{"compound": "adsorbate-free Rh(111)", "system": "Ni atom (in C3NiO3; bonded to 3 C, and to 3 Rh of the surface) of the adsorbed product of the step Ni(CO)4 → Ni(CO)3* + CO*, θ = 1.01 nm⁻²", "method": "r2SCAN ΔSCF on r2SCAN+rVV10 geometries", "remark": "its lab check passed, but had no case like this; its calibration, in a metal, may not carry over; the product may have lower forms; less sure for a transition metal in a compound", "EB(Ni 2p3/2) (EF = 0, calibrated to one experimental line) [eV]": 853.04}
{"compound": "amorphous In-Ga-Zn oxide (In:Ga:Zn = 1:4:1)", "system": "Ga atom (neighbours O at 1.85, 1.86 and 1.95 Å; H at 1.61 Å; nearest metal Ga at 3.11 Å; 1.61 Å from the defect) at an O vacancy holding two H (charge +2; as one H on metal and a hydroxyl; the missing O was bonded to 2 Ga and 1 Zn; nearest metals Ga at 1.8 Å, Ga at 1.9 Å, Zn at 2.6 Å, Ga at 2.9 Å and Ga at 3.7 Å)", "method": "HSE06 on r2SCAN geometries", "remark": "such values missed their lab check; a learned potential made the glass; the sign means little, as η is near 1", "C_Q(⁷¹Ga) [MHz]": 19.1, "electric field gradient asymmetry parameter": 0.99}
{"compound": "ordered In0.5Ga0.5As", "system": "arsenic recoil atom, CuAu-type ordered zinc blende, 2 Ga + 2 In nearest neighbours, 144-atom supercell, 0 K, PKA along [-1 0.89 0.53], 12° from the nearest bond, impact parameter 0.5 Å to the Ga atom 2.4 Å ahead along the path, single trajectory at E_PKA = 10.9 eV", "method": "r2SCAN molecular dynamics", "PKA kinetic energy at t = 679.79 fs [eV]": 0.02}
{"compound": "Si3N4/GaN stack with interfaces on the polar GaN faces", "system": "N atom (bonded to 3 Si at 1.70 to 1.78 Å; 1.8 Å from the defect's centre; 3.7 Å into the amorphous Si3N4 from the interface at the N face (000-1) of GaN) at a Si dangling bond (backed by three N) (charge 0; spin moment 1 μB; 5.1 Å into the amorphous Si3N4 from the interface at the N face (000-1) of GaN) in a stack", "method": "PBEsol ΔSCF on HSE06 geometries", "remark": "atoms' shifts narrowly missed their lab check; one small model of the interface; the mean of any spin-split line", "ΔBE (N 1s, same atom, with defect minus without) [eV]": -0.06}
{"compound": "gaseous NbCl4(NEtMe)⁺", "system": "doublet, cation of: tetrachloro(ethylmethylamido)niobium", "method": "ωB97X-D3(BJ)", "remark": "the ion is at best metastable", "highest chlorine atomic spin population (Hirshfeld)": 0.06, "Hirshfeld spin population on the NEtMe ligand": 0.90}
{"compound": "adsorbed Re cluster of size n = 4 on Pt(111)", "system": "unreacted on the surface", "method": "r2SCAN+rVV10", "remark": "this method missed its lab check; the program warned about an electronic state", "energy of the heaped or upright form relative to the flat-lying form [eV]": 1.19}
{"compound": "bare (110) face of InP", "system": "Sn atom (in C6H18N3Sn; bonded to 3 N) of reacted Sn(NMe2)4 (split into C6H18N3Sn (on In) and C2H6N (on P)), θ = 0.68 nm⁻²", "method": "r2SCAN+rVV10", "remark": "other products may be lower", "shortest Sn–N bond length [Å]": 2.08, "Sn-N bond length (max) [Å]": 2.36, "height h above the top non-H atom of the adsorbate-free slab [Å]": 3.1}
{"compound": "bare (110) face of RuAl", "system": "surface Ru atom (bonded to 6 Al and 4 Ru, and to 2 C of the adsorbate; 0.2 Å above the adsorbate-free surface's top heavy atom; one of 3 alike) beside intact adsorbed (benzene)(1,3-cyclohexadiene)ruthenium, θ = 1.00 nm⁻²", "method": "RPBE ΔSCF on r2SCAN+rVV10 geometries", "remark": "its lab check passed, but had no case like this; partly dissociated, with a bond stretched by over 18%; at best metastable, as a reacted form is lower", "Ru 3d5/2 chemical shift referenced to the substrate's own Ru 3d5/2 line [eV]": 0.31}
{"compound": "hydroxylated monoclinic ZrO2(-111), with 4.5 bridging OH per nm²", "system": "C atom (bonded to 2 H, O and C; one of 4 alike) of intact adsorbed Si(OEt)4, coverage 0.75 per nm²", "method": "PBEsol ΔSCF on r2SCAN+rVV10 geometries", "remark": "not checked against measurements; a bond of the surface opens", "shift in C 1s binding energy relative to C bonded to 2 H, O and C in gas-phase Si(OEt)4 (TEOS) [eV]": -0.64}
{"compound": "gaseous Sn(NEtMe)3", "system": "name: tris(ethylmethylamido)tin", "method": "G0W0@ωB97X-D3(BJ)//ωB97X-D3(BJ)", "remark": "not checked against measurements", "binding energy of occupied level 19, counted from the highest, with levels of like energy grouped [eV]": 15.6, "binding energy of occupied level 20, counted from the highest, with levels of like energy grouped [eV]": 16.0, "binding energy of occupied level 21, counted from the highest, with levels of like energy grouped [eV]": 16.6, "binding energy of occupied level 22, counted from the highest, with levels of like energy grouped [eV]": 19.0, "binding energy of occupied level 23, counted from the highest, with levels of like energy grouped [eV]": 19.4, "binding energy of occupied level 24, counted from the highest, with levels of like energy grouped [eV]": 21.3}
{"compound": "gas-phase reaction [Ga(SiH3)3]2 → 2 Ga(SiH3)3", "method": "ωB97M-V//PBE0-D3(BJ)", "remark": "not checked against measurements", "Gibbs free energy of reaction at 298 K and 1 bar [kJ mol⁻¹]": 31, "Gibbs free energy of reaction at 500 K and 1 bar [kJ mol⁻¹]": -9, "Gibbs free energy of reaction at 700 K and 1 bar [kJ mol⁻¹]": -48}
{"compound": "Si(100)-(2×1):I with one I on each dimer atom", "system": "etch step F(g) → F (on its neighbour Si), with none of the surface's bonds parted (the first reaction of F• near the Si-Si dimer bond of (*Si)2(*SiI)SiI), periodic surface cell, 1.18 nm² in area", "method": "r2SCAN+rVV10", "remark": "this method missed its lab check on barriers; a barrierless path may exist; a higher saddle may lie on the way; another bond may react more easily; includes the strain of a crowded layer; its electronic state is in doubt; semilocal DFT tends to lower or remove radicals' barriers; the etchant has already bound at the start; the path was followed in a higher electronic state; the saddle covers only a later part of the step; the saddle may be that of another motion", "transition-state energy vs. reactants at infinite separation [eV]": -2.53}
{"compound": "3C-SiC", "space_group": "F-43m", "system": "B on C's site, net spin 2 μB at charge +1 and 1 μB at charge 0", "method": "HISS", "remark": "such values missed their lab check", "reorganisation energy λ for q = +1, starting at the q = 0 equilibrium geometry [eV]": 0.40, "Huang–Rhys factor in charge state +1, starting from the geometry of charge state 0": 6.1, "ħΩ (charge +1, +1/0 configuration coordinate) [meV]": 59, "reorganisation energy λ for q = 0, starting at the q = +1 equilibrium geometry [eV]": 0.51, "Huang–Rhys factor in charge state 0, starting from the geometry of charge state +1": 6.8, "ħΩ (charge 0, +1/0 configuration coordinate) [meV]": 70}
{"compound": "Ru(0001)-p(2×2)-O (θ = 1/4, hcp sites)", "system": "N atom (bonded to H and 2 C, and to Ru of the surface) of intact adsorbed HNEtMe, θ = 0.99 nm⁻²", "method": "PBEsol ΔSCF on r2SCAN+rVV10 geometries", "remark": "its lab check passed, but had no case like this", "EB(N 1s) (EF = 0, calibrated to one experimental line) [eV]": 399.67}
{"compound": "grain-boundary diffusion of B in the bcc W Σ13 (510)[001] symmetric tilt boundary", "method": "PBEsol", "remark": "the same calculation in r2SCAN missed its lab check", "relative energy of substitutional B, referenced to the most stable B state there [eV]": 2.56, "energy of B in the interstitial position above its ground-state configuration there [eV]": 0.00}
{"compound": "amorphous InZnO_x (In/Zn = 1/5)", "system": "O atom (bonded to 1 In and 3 Zn; 3.43 Å from the defect) at an O vacancy with one H 2.2 Å away (charge -1; as H on metal; the missing O was bonded to 4 Zn; the metals nearest to the vacant site are Zn at 1.6 Å, Zn at 1.6 Å, Zn at 1.9 Å, Zn at 2.3 Å and Zn at 3.4 Å)", "method": "HSE06 on r2SCAN geometries", "remark": "such values missed their lab check; a learned potential made the glass; it may ionize in a larger cell; metals trap two of the electrons, and in HSE06 such forms are almost never as stable as charge +1", "C_Q(¹⁷O) [MHz]": 1.73}